First-principles data

compound, space group, case, method, remark, result
CoCu3(111), No. 221, film thickness 8.2 Å, PW91, doubtful: it includes the strain energy of another functional's geometry, specific surface energy 1.46 J m-2
β-AuTi3, No. 223, "point defect Ag_Au, 1/8 substitution", r2SCAN meta-GGA, -, average DOS within approximately ±0.4 eV of the Fermi level 1.022 states/eV per atom
GeSn7, No. 215, -, GFN1-xTB (tight binding), -, atomic volume 32.7 Å³ per atom
MoSSe, No. 156, "point defect V_Se^{0} (site 2 of 4), simulation box of 36 atoms", PBE+D3(BJ), -, mean outward relaxation of the nearest neighbours around the defect -0.030 Å; maximum host-atom displacement 0.033 Å